{"formula": "Na2CuPS4", "sg": "I-42m, #121", "xc": "HSEsol", "remark": "doubtful: the cell is unstable against strain in DFT", "elastic stiffness c11 [GPa]": 54.74, "elastic stiffness c12 [GPa]": 37.48, "elastic stiffness c13 [GPa]": 31.20, "elastic stiffness c33 [GPa]": 83.99, "elastic stiffness c44 [GPa]": -7.50}
{"formula": "calcium indium antimonide (CaIn4Sb2)", "sg": "R-3m, #166", "xc": "PET-OMAD-S (machine-learned potential)", "remark": "doubtful: the cell is unstable against strain in DFT", "elastic stiffness c11 [GPa]": 47.91, "elastic stiffness c12 [GPa]": 40.18, "elastic stiffness c13 [GPa]": 30.69, "elastic stiffness c33 [GPa]": 57.69, "elastic stiffness c44 [GPa]": -18.88}
{"formula": "Cs2MgI4", "sg": "I4/mmm", "xc": "PET-OMAD-S (machine-learned potential)", "elastic stiffness c11 [GPa]": 25.27, "elastic stiffness c12 [GPa]": 4.23, "elastic stiffness c13 [GPa]": 6.90, "elastic stiffness c33 [GPa]": 24.62, "elastic stiffness c44 [GPa]": -0.04, "highest zone-center phonon frequency of the computed cell [cm-1]": 185.5}
{"formula": "Mn-Ga compound MnGa2", "sg": "P6/mmm, #191", "xc": "PET-OMat-S (machine-learned potential)", "remark": "doubtful: it relaxed to a cell whose proportions differ from the given one's by over 8%", "elastic stiffness c11 [GPa]": 77.18, "elastic stiffness c12 [GPa]": 115.7, "elastic stiffness c13 [GPa]": 39.37, "elastic stiffness c33 [GPa]": 151.5, "elastic stiffness c44 [GPa]": 17.91, "highest zone-center phonon frequency of the computed cell [cm-1]": 217.8}